Computed values

- Cs$_2$GeBrCl$_4$I in I4mm, tetragonal: PET-OMat-S (machine-learned potential) bulk elastic modulus 8 GPa
- La$_2$ZrScBiSb in Imm2, orthorhombic: r²SCAN bulk elastic modulus 66 GPa
- Ag$_2$Zn$_4$AlGaSe$_8$ in Amm2, orthorhombic: PET-MAD-S 1.6 (machine-learned potential) bulk elastic modulus 58 GPa
- Sc$_4$Zr$_3$TiCo$_8$ in Pm$\bar{3}$m, cubic: GGA-PBEsol bulk elastic modulus 145 GPa
- In$_3$GaP$_2$Sb$_2$ in Amm2, orthorhombic: r²SCAN bulk elastic modulus 56 GPa
- Sc$_6$Te$_3$S$_2$ in C2, monoclinic: GGA-PBEsol bulk elastic modulus 68 GPa
- W$_4$MnCr$_7$Ge$_2$Si$_2$ in Fmm2, orthorhombic: MACE-MPA-0 (machine-learned potential) bulk elastic modulus 168 GPa
- FeIr3Rh12 in P4/mmm: GGA-PBEsol bulk elastic modulus 301 GPa
- V$_5$Au in Cmmm, orthorhombic: MACE-MPA-0 (machine-learned potential) bulk elastic modulus 165 GPa
- HfSc5Ru4Ni2 in I4/mmm: r²SCAN bulk elastic modulus 147 GPa
- CrCo$_5$ in C2/m, monoclinic: MACE-MPA-0 (machine-learned potential) bulk elastic modulus 211 GPa
- Li$_2$BeSi in Imm2, orthorhombic: SevenNet-l3i5 (machine-learned potential) bulk elastic modulus 62 GPa